{"formula": "AgCo2Ir", "sg": "P3m1, no. 156", "xc": "PET-OMat-S (machine-learned potential)", "min. optical phonon freq. at Γ (imag. as negative) [cm⁻¹]": 54.20}
{"formula": "Ga2InP3", "sg": "Imm2, no. 44", "xc": "PBEsol+D3(BJ)", "volume per atom [A^3/atom]": 21.6}